Ru(EtCp)2 adsorbed on hydroxylated anatase TiO2(001), with 4.7 terminal OH per nm², molecularly adsorbed at 0.78 per nm² | r2SCAN+rVV10 (remark: not checked against measurements; the real surface's reconstruction is left out) | binding energy to the surface (negative if bound) -1.05 eV
aniline adsorbed on chlorinated monoclinic HfO2(-111), with 2.3 terminal Cl and 6.9 bridging Cl per nm², molecularly adsorbed at 0.76 per nm² | RPBE-D3//r2SCAN+rVV10 (remark: not checked against measurements) | binding energy to the surface (negative if bound) -0.61 eV